Calculated properties

## K$_{2}$Cd$_{2}$F$_{2}$BrCl$_{3}$ [Pm]
DFT (PBEsol) results
mixing enthalpy with respect to P21/m KCdFCl$_{2}$ and P21/m KCdFBr$_{2}$: 3.513 meV per atom